Calculated properties

WTaCN (No. 25) by r²SCAN => shear modulus 273 GPa, Young's modulus 661 GPa
(0 0 1)-oriented Nb2Zr2NaGe2O surface (No. 129) by r²SCAN => work function 1.6 eV
Ga2SiTe (No. 122) by HSE06+D3 => calculated least direct gap 1.52 eV, calculated band gap with spin-orbit coupling 1.22 eV, density 4.92 g/cm³, energy above competing phases 37 meV/atom
TaTi3C4 (No. 221) by r²SCAN => density 7.41 g/cm³, energy above competing phases 1 meV/atom, states at Fermi level 0.21 per eV per atom
(1 0 0)-oriented Sn7InMoMg7Sb16 surface (No. 1) by r2SCAN+rVV10 => surface energy 0.6 J/m²
(2 2 1)-oriented Zr2N surface (No. 136) by r²SCAN => work function 3.1 eV
HfSc2MgSe6 (No. 146) by HSE06 => calculated least direct gap 2.23 eV, calculated band gap with spin-orbit coupling 1.84 eV
(0 2 1)-oriented alpha-PbO2 surface by r2SCAN+rVV10 => surface energy 1.2 J/m²
PdMgSe2 (No. 131) by r²SCAN => net moment 0.0 μB per atom
AgSc15O16(SeO3)8 (P1) by r²SCAN (remark: the magnetic order is undecided) => net moment 0.0 μB per atom
ZrAgCsTe2S (No. 62) by r2SCAN+rVV10 (remark: another defect is cheaper) => energy of the cheapest swap of two unlike atoms 1.82 eV
PdNa2Br2Cl2 (No. 64) by r2SCAN+rVV10 => shear modulus 9 GPa, Young's modulus 24 GPa